Simulation summary

HSE06 run on orthorhombic Ta2Nb2Ir5 (Immm, orthorhombic) finished: atomic volume = 15.7 Å^3/atom
PBEsol run on monoclinic CoIrPt4Al8 (C2/m, monoclinic), ε_biax = -0.8% in the (010) plane finished: atomic volume = 14.7 Å^3/atom
MACE-MPA-0 (machine-learned potential) run on trigonal Fe2Co9Pd (P3m1, trigonal), -2% [0001] uniaxial strain finished: atomic volume = 11.5 Å^3/atom
rVV10 run on trigonal Ti2Sn2S7Se (P3m1, trigonal) finished: atomic volume = 22.1 Å^3/atom